DFT results

tetragonal In2AsP (P4/nmm), 2/2 superlattice by DFT-HSE06 -> average DOS within approximately ±0.4 eV of the Fermi level 0.412 states/eV per atom
triclinic Zn2SnPbPBi2Sb (P1), 1/1 superlattice by DFT-r2SCAN (remark: doubtful: it includes the strain energy of another functional's geometry) -> formation energy per atom 0.0 eV/atom
tetragonal Ba2SnPbO6 (P4/mmm), 1/1 superlattice by r2SCAN+rVV10 -> average DOS within approximately ±0.4 eV of the Fermi level 0.176 states/eV per atom
orthorhombic CoNiPt2 (Pmmm), 2/2 superlattice by DFT-PBEsol -> net spin moment 0.8 μB/atom
rhombohedral SrPt2Ge (R-3m) by DFT-PBEsol -> average DOS within approximately ±0.4 eV of the Fermi level 0.437 states/eV per atom
cubic NbCoSi (F-43m) by DFT-HSE06 -> formation energy per atom -0.6 eV/atom
orthorhombic ZrI2Cl (Ama2) by vdW-DF (remark: doubtful) -> average DOS within approximately ±0.4 eV of the Fermi level 0.628 states/eV per atom
Ta3FeNi (Cmmm), 1 + 1 superlattice by EAM (force field) -> compression modulus 137 GPa
A15 Mo3Si by PBEsol+DMFT -> largest screened d-shell local moment in the paramagnetic phase 0.042 μB, highest instantaneous on-site magnetic moment of the d electrons 1.738 μB, m*/m_band 1.093
monoclinic Hf2CoNi (P21/m) by DFT-PBEsol -> average DOS within approximately ±0.4 eV of the Fermi level 0.732 states/eV per atom
monoclinic Rb2K2AgAuP2 (Pm), 2/2 superlattice by DFT-HSE06 -> mass per unit volume 4.225 g cm⁻³, mean nearest-neighbour distance 2.919 Å, lattice parameter a 6.356 Å, unit-cell edge length b 12.43 Å, length of lattice vector c 6.360 Å, β (conventional cell) 105.5 deg
tetragonal CrFeCoRu (I-4m2), 1/1 superlattice by DFT-PBEsol (remark: doubtful) -> formation energy per atom 0.1 eV/atom